Simulation summary

optB88-vdW//r²SCAN+rVV10 run on bare Cu(111), reaction C6H4N3* + H2 → benzotriazole + H* at a full inhibitor layer of benzotriazole (bound by benzotriazole → C6H4N3* + ½ H2; 4.7 per nm²), 1.48 nm² cell (remark: r2SCAN+rVV10 missed its lab check on layers' densities and losses; other bonds change too) finished: reaction energy (from the separated reactants to the separated products) = 1.11 eV, desorption energy of the gaseous product = 1.44 eV
DFT-r2SCAN run on rock salt Al0.75Sc0.25N with In on 12.5% of the cation sites, stress-free, one quasi-random Al30Sc12In6N48 cell (remark: the same calculation in r2SCAN+rVV10 missed its lab check) finished: energy relative to the wurtzite phase = 279.5 meV per formula unit
rev-vdW-DF2//r²SCAN+rVV10 run on clean (0001) facet of Ru, reaction AlMe2(OiPr) → AlMe(OiPr)* + Me* (AlMe2(OiPr) = isopropoxodimethylaluminium), simulation cell cross-section 1.01 nm² (remark: not checked against measurements) finished: reaction energy (from the separated reactants to the adsorbed products, with the surface annealed) = -2.71 eV
rev-vdW-DF2 run on cyclo[C(CH)CCCHCH] adsorbed on Si-terminated IrSi(011) (axes b < a < c) (remark: this method missed its lab check) finished: formation energy (against CH4(g) and H2(g)) = 7.31 eV
rev-vdW-DF2 run on Sc(CH₃NCH₂)(N(CH₃)₂)* on mixed Al/Sc-terminated Al₃Sc(111) finished: shortest bond from adsorbate Sc to surface Al = 2.67 Å, shortest bond from adsorbate Sc to surface Sc = 3.43 Å, shortest bond from adsorbate C to surface Al = 2.19 Å, shortest bond from adsorbate C to surface Sc = 2.50 Å, shortest bond from adsorbate N to surface Sc = 2.20 Å, longest Sc-N bond length within the adsorbate = 2.20 Å
ωB97M-V/SMD//B3LYP-D4 run on the aqueous cleavage of the Sn-N bond of Sn(OH)3-NHSn(OH)3 (a cluster model of the oxidised surface of a nitride of Sn) by HF, 3 further explicit waters, etchant at 1 mol/L, a path on which the metal first binds the new group (remark: this method missed its lab check; the metal has fewer neighbors than in many solids, so may react far more easily than its film; the metal may hold too few waters; ωB97M-V's barriers on metals are below measured ones; forms with a further bridge, which can be much lower, were left out) finished: gas-phase electronic part of the Gibbs energy barrier at 25 °C = 48.3 kJ/mol, continuum solvation part of the Gibbs energy barrier at 25 °C = 11.6 kJ/mol, zero-point part of the Gibbs energy barrier at 25 °C = -4.6 kJ/mol, thermal enthalpy part of the Gibbs energy barrier at 25 °C = -0.5 kJ/mol, entropic (-TΔS) part of the Gibbs energy barrier at 25 °C = 0.8 kJ/mol
DFT-r2SCAN run on amorphous phase of In-Ga-Zn-O with 1:2:1 cation stoichiometry, In atom (bonded to 5 O; 1.80 Å from the defect) at an O vacancy (charge +2; the missing O was bonded to 1 In and 2 Ga; nearest metals In at 1.8 Å, Ga at 1.9 Å, Ga at 2.2 Å, Ga at 3.5 Å and Zn at 3.7 Å) (remark: such values missed their lab check, which had only other elements; a learned potential made the glass; includes a lasting rearrangement of the glass) finished: quadrupole coupling C_Q of ¹¹⁵In = 159 MHz, field-gradient asymmetry η = 0.79
r²SCAN-D4//ωB97X-D3(BJ) run on gas-phase dissociative electron attachment e⁻ + Hf(OMe)3 → Hf(OMe)2⁻ + OCH3 (remark: not checked against measurements) finished: thermochemical threshold energy at 0 K = 4.69 eV
rev-vdW-DF2 run on SiHF₂ on the Si-terminated PtSi(011) surface (axes b < a < c) finished: shortest bond from adsorbate Si to surface Si = 2.34 Å, F-Si bond length within the adsorbate = 1.60 Å, Si-H bond length within the adsorbate = 1.49 Å
DFT-HSE06 run on β-N₄Si₃ (P6₃/m, hexagonal), complex formed by an O interstitial and an O interstitial, ground-state configuration in each charge state (remark: the supercell may bias an open shell's anisotropy; not checked against measurements) finished: lowest principal value of the elastic dipole (positive if it expands the crystal) (charge -1, Fermi level at the valence band top) = 7.4 eV, middle principal value of the elastic dipole (positive if it expands the crystal) (charge -1, Fermi level at the valence band top) = 18.6 eV, highest principal value of the elastic dipole (positive if it expands the crystal) (charge -1, Fermi level at the valence band top) = 30.0 eV
r²SCAN + T-matrix and Boltzmann transport run on wurtzite AlN (P6₃mc, hexagonal), W interstitial, direction-averaged value for charge-neutral defects (remark: this method missed its lab check; rough, as it's largely extrapolated to long waves) finished: lattice thermal conductivity at 300 K (1e21 defects/cm³) = 21.2 W/(m K)
HISS run on low quartz (O₂Si), Cr-for-Si substitution, total magnetic moment 3 μB for q = -1 and 4 μB for q = -2, metastable configuration at q = -2 (remark: such values missed their lab check) finished: vertical photoionization energy (electron release from charge -2) = 2.71 eV, vertical emission energy if radiative (hole capture at charge -2) = 6.26 eV